Calculated properties

Within GGA-PBEsol, Ag2HgSiS3Te in Cm is found to have a computed E_gap of 0.2 eV.